Simulation summary

Q: What does HSE06 give for YBiCu2Te4 (yttrium bismuth copper telluride) (P2/m, No. 10)?
A: The onset of the high-absorption region (α ≥ 10/μm) is 2.281 eV, the reflectivity at 589 nm is 40.30 %, the index of refraction n for 589 nm light is 4.472, the extinction coefficient k at 589 nm is 0.147, the index of refraction n for 193 nm light is 1.454 and the extinction coefficient k at 193 nm is 1.966.

Q: What does PBEsol give for Lu<sub>3</sub>O<sub>4</sub>At (P4/mmm)?
A: The onset of the high-absorption region (α ≥ 10/μm) is 3.151 eV, the reflectivity at 589 nm is 21.15 %, the index of refraction n for 589 nm light is 2.699, the extinction coefficient k at 589 nm is 0.094, the index of refraction n for 193 nm light is 2.569 and the extinction coefficient k at 193 nm is 1.556.

Q: What does RS-DDH give for lanthanum indate (Pm-3m) (remark: doubtful: the result may have an error that comes from the set-up or the analysis)?
A: The onset of the high-absorption region (α ≥ 10/μm) is 5.961 eV, the reflectivity at 589 nm is 11.19 %, the index of refraction n for 589 nm light is 2.006, the extinction coefficient k at 589 nm is 0.000, the index of refraction n for 193 nm light is 2.595 and the extinction coefficient k at 193 nm is 0.454.

Q: What does r²SCAN give for beta-silver gallium oxide?
A: The onset of the high-absorption region (α ≥ 10/μm) is 3.273 eV, the reflectivity at 589 nm is 13.09 %, the index of refraction n for 589 nm light is 2.096, the extinction coefficient k at 589 nm is 0.247, the index of refraction n for 193 nm light is 1.932 and the extinction coefficient k at 193 nm is 0.702.

Q: What does PBE0 give for KAuSe<sub>2</sub>O<sub>8</sub> (P-1) (on the lattice of KAuS2O8)?
A: The onset of the high-absorption region (α ≥ 10/μm) is 5.075 eV, the reflectivity at 589 nm is 10.28 %, the index of refraction n for 589 nm light is 1.944, the extinction coefficient k at 589 nm is 0.000, the index of refraction n for 193 nm light is 2.035 and the extinction coefficient k at 193 nm is 0.642.

Q: What does AK13 give for tetragonal perovskite barium titanate?
A: The onset of the high-absorption region (α ≥ 10/μm) is 3.131 eV, the reflectivity at 589 nm is 18.82 %, the index of refraction n for 589 nm light is 2.533, the extinction coefficient k at 589 nm is 0.000, the index of refraction n for 193 nm light is 1.972 and the extinction coefficient k at 193 nm is 1.108.
In the lab, BaTiO3 (P4mm) shows a refractive index of 2.4 (average).

Task: estimate the HSE06+D3(BJ) result for C<sub>2</sub>H<sub>3</sub>AuClN (P2<sub>1</sub>/m).
Answer: onset of the high-absorption region (α ≥ 10/μm) 4.721 eV, reflectivity at 589 nm 9.856 %, index of refraction n for 589 nm light 1.915, extinction coefficient k at 589 nm 0.000, index of refraction n for 193 nm light 1.830 and extinction coefficient k at 193 nm 0.919

Q: What does DD-r2SCANH give for cinnabar-type mercury selenide (P3<sub>2</sub>21) (+2.4% shear strain between [11-20] and [1-100])?
A: The onset of the high-absorption region (α ≥ 10/μm) is 2.633 eV, the reflectivity at 589 nm is 31.68 %, the index of refraction n for 589 nm light is 3.570, the extinction coefficient k at 589 nm is 0.133, the index of refraction n for 193 nm light is 1.202 and the extinction coefficient k at 193 nm is 2.025.
Measurements on unstrained HgSe (F-43m) find a refractive index of 3.46 (at 589 nm).

Q: What does HSE06 give for boron monosulfide (Fmm2) (on the lattice of BSe)?
A: The onset of the high-absorption region (α ≥ 10/μm) is 3.893 eV, the reflectivity at 589 nm is 17.27 %, the index of refraction n for 589 nm light is 2.422, the extinction coefficient k at 589 nm is 0.000, the index of refraction n for 193 nm light is 3.778 and the extinction coefficient k at 193 nm is 1.188.

Q: What does TASK give for MgGa<sub>2</sub>SnO<sub>6</sub> (P-3m1)?
A: The onset of the high-absorption region (α ≥ 10/μm) is 5.795 eV, the reflectivity at 589 nm is 7.663 %, the index of refraction n for 589 nm light is 1.765, the extinction coefficient k at 589 nm is 0.015, the index of refraction n for 193 nm light is 1.942 and the extinction coefficient k at 193 nm is 0.311.

Task: estimate the r²SCAN result for BaLu<sub>2</sub>PdO<sub>5</sub> (P4/mbm).
Answer: onset of the high-absorption region (α ≥ 10/μm) 3.437 eV, reflectivity at 589 nm 17.73 %, index of refraction n for 589 nm light 2.455, extinction coefficient k at 589 nm 0.000, index of refraction n for 193 nm light 2.343 and extinction coefficient k at 193 nm 1.065

Q: What does r²SCAN give for Ta2VO6 (P42/mnm) (+3% biaxial strain in the (001) plane) (remark: not the ground state)?
A: The onset of the high-absorption region (α ≥ 10/μm) is 1.428 eV, the reflectivity at 589 nm is 18.83 %, the index of refraction n for 589 nm light is 2.061 and the index of refraction n for 193 nm light is 2.180.

Task: estimate the r²SCAN result for silver gallium sulfide (R3m) (on the lattice of AgAlS2).
Answer: onset of the high-absorption region (α ≥ 10/μm) 2.695 eV, reflectivity at 589 nm 28.16 %, index of refraction n for 589 nm light 3.249, extinction coefficient k at 589 nm 0.186, index of refraction n for 193 nm light 2.588 and extinction coefficient k at 193 nm 1.837
As measured, unstrained AgGaS2 (chalcopyrite, I-42d) has a refractive index of 2.4 (mid-infrared).

Task: estimate the HSEsol result for ScHSSe (Cmc2<sub>1</sub>) (+1% biaxial strain in the (010) plane).
Answer: onset of the high-absorption region (α ≥ 10/μm) 3.074 eV, reflectivity at 589 nm 18.64 %, index of refraction n for 589 nm light 2.519, extinction coefficient k at 589 nm 0.000, index of refraction n for 193 nm light 1.726 and extinction coefficient k at 193 nm 1.352

Q: What does PBEsol give for InAl<sub>5</sub>P<sub>2</sub>As<sub>4</sub> (P3m1) (-1.5% biaxial strain in the (0001) plane, other dimensions held)?
A: The onset of the high-absorption region (α ≥ 10/μm) is 2.576 eV, the reflectivity at 589 nm is 33.18 %, the index of refraction n for 589 nm light is 3.714, the extinction coefficient k at 589 nm is 0.094, the index of refraction n for 193 nm light is 1.229 and the extinction coefficient k at 193 nm is 2.669.

Task: estimate the HLE16 result for zinc-blende mercury sulfide.
Answer: onset of the high-absorption region (α ≥ 10/μm) 2.035 eV, reflectivity at 589 nm 22.71 %, index of refraction n for 589 nm light 2.717, extinction coefficient k at 589 nm 0.496, index of refraction n for 193 nm light 1.498 and extinction coefficient k at 193 nm 0.038
As measured, it has a refractive index of 3.37 (at 589 nm, cation coordination 4, mean if anisotropic).

Task: estimate the TASK result for O3-NaScO2 (R-3m).
Answer: onset of the high-absorption region (α ≥ 10/μm) 5.965 eV, reflectivity at 589 nm 8.343 %, index of refraction n for 589 nm light 1.812, extinction coefficient k at 589 nm 0.000, index of refraction n for 193 nm light 2.330 and extinction coefficient k at 193 nm 1.165

Task: estimate the GW (G0W0@r2SCAN) result for Ca<sub>3</sub>CdS<sub>4</sub> (Pmmm).
Answer: onset of the high-absorption region (α ≥ 10/μm) 4.580 eV, reflectivity at 589 nm 15.25 %, index of refraction n for 589 nm light 2.281, extinction coefficient k at 589 nm 0.000, index of refraction n for 193 nm light 2.702 and extinction coefficient k at 193 nm 0.966

Task: estimate the r2SCAN+rVV10 result for PdGeO<sub>3</sub> (C2/m).
Answer: onset of the high-absorption region (α ≥ 10/μm) 4.156 eV, reflectivity at 589 nm 17.11 %, index of refraction n for 589 nm light 2.399, extinction coefficient k at 589 nm 0.153, index of refraction n for 193 nm light 1.510 and extinction coefficient k at 193 nm 1.271

Q: What does SOGGA11 give for chalcopyrite CuBSe<sub>2</sub> (-3% biaxial strain in the (001) plane)?
A: The onset of the high-absorption region (α ≥ 10/μm) is 2.396 eV, the reflectivity at 589 nm is 36.34 %, the index of refraction n for 589 nm light is 4.032, the extinction coefficient k at 589 nm is 0.117, the index of refraction n for 193 nm light is 2.465 and the extinction coefficient k at 193 nm is 2.120.

Task: estimate the HSE06 result for MgPbP2 (I-42d) (+2.4% uniaxial strain along [001]).
Answer: onset of the high-absorption region (α ≥ 10/μm) 1.965 eV, reflectivity at 589 nm 37.69 %, index of refraction n for 589 nm light 3.995, extinction coefficient k at 589 nm 0.834, index of refraction n for 193 nm light 1.776 and extinction coefficient k at 193 nm 2.350

Task: estimate the HSE06 result for Ga<sub>2</sub>Al<sub>2</sub>NAs<sub>3</sub> (P-4m2) (+2.25% biaxial strain in the (001) plane).
Answer: onset of the high-absorption region (α ≥ 10/μm) 2.106 eV, reflectivity at 589 nm 32.13 %, index of refraction n for 589 nm light 3.551, extinction coefficient k at 589 nm 0.466, index of refraction n for 193 nm light 1.887 and extinction coefficient k at 193 nm 2.855

Q: What does r²SCAN give for NaCd<sub>2</sub>InS<sub>4</sub> (Amm2)?
A: The onset of the high-absorption region (α ≥ 10/μm) is 2.992 eV, the reflectivity at 589 nm is 17.75 %, the index of refraction n for 589 nm light is 2.449, the extinction coefficient k at 589 nm is 0.124, the index of refraction n for 193 nm light is 2.122 and the extinction coefficient k at 193 nm is 1.359.

Task: estimate the r²SCAN result for NiTa2O6 (P42/mnm).
Answer: onset of the high-absorption region (α ≥ 10/μm) 3.603 eV, reflectivity at 589 nm 18.10 %, index of refraction n for 589 nm light 2.481, extinction coefficient k at 589 nm 0.000, index of refraction n for 193 nm light 2.013 and extinction coefficient k at 193 nm 1.287

Task: estimate the HSE06 result for Ca4GaTaO8 (Cmmm).
Answer: onset of the high-absorption region (α ≥ 10/μm) 5.619 eV, reflectivity at 589 nm 10.33 %, index of refraction n for 589 nm light 1.947, extinction coefficient k at 589 nm 0.000, index of refraction n for 193 nm light 2.302 and extinction coefficient k at 193 nm 0.518

Task: estimate the r²SCAN result for CsSrBi (P4/nmm) (at 3 GPa).
Answer: onset of the high-absorption region (α ≥ 10/μm) 2.234 eV, reflectivity at 589 nm 30.01 %, index of refraction n for 589 nm light 3.392, extinction coefficient k at 589 nm 0.306, index of refraction n for 193 nm light 1.149 and extinction coefficient k at 193 nm 1.225

Task: estimate the GW (G0W0@r2SCAN) result for HfZrMo4O16 (C2) (+0.5% biaxial strain in the (001) plane).
Answer: onset of the high-absorption region (α ≥ 10/μm) 4.970 eV, reflectivity at 589 nm 14.13 %, index of refraction n for 589 nm light 2.205, extinction coefficient k at 589 nm 0.000, index of refraction n for 193 nm light 2.705 and extinction coefficient k at 193 nm 1.476

Task: estimate the PBEsol result for ordered Cd<sub>0.75</sub>Zn<sub>0.25</sub>Se<sub>0.25</sub>Te<sub>0.75</sub> (P3m1).
Answer: onset of the high-absorption region (α ≥ 10/μm) 2.184 eV, reflectivity at 589 nm 29.64 %, index of refraction n for 589 nm light 3.332, extinction coefficient k at 589 nm 0.419, index of refraction n for 193 nm light 1.420 and extinction coefficient k at 193 nm 2.178

Task: estimate the PBEsol result for Nb2Os3Sn2 (R3m) (-1% uniaxial strain along [0001]).
Answer: onset of the high-absorption region (α ≥ 10/μm) 1.191 eV, reflectivity at 589 nm 56.39 %, index of refraction n for 589 nm light 5.734, extinction coefficient k at 589 nm 2.693, index of refraction n for 193 nm light 1.520 and extinction coefficient k at 193 nm 2.463

Q: What does SCAN give for CdZn7S7Se (P3m1)?
A: The onset of the high-absorption region (α ≥ 10/μm) is 3.536 eV, the reflectivity at 589 nm is 19.31 %, the index of refraction n for 589 nm light is 2.568, the extinction coefficient k at 589 nm is 0.031, the index of refraction n for 193 nm light is 2.834 and the extinction coefficient k at 193 nm is 2.107.

Q: What does DD-r2SCANH give for xenon (Fm-3m) (remark: doubtful: the result may owe much to the strain of another method's geometry)?
A: The onset of the high-absorption region (α ≥ 10/μm) is 10.45 eV, the reflectivity at 589 nm is 3.286 %, the index of refraction n for 589 nm light is 1.443, the index of refraction n for 193 nm light is 1.530 and the extinction coefficient k at 193 nm is 0.000.
In the lab, Xe (solid, Fm-3m) shows a refractive index of 1.49 (at 488 nm, 60 K).

Task: estimate the DSH result for MgAl2O4 spinel (Fd-3m) (remark: doubtful: the k-mesh, or the interpolation on it, may be too coarse).
Answer: onset of the high-absorption region (α ≥ 10/μm) 9.191 eV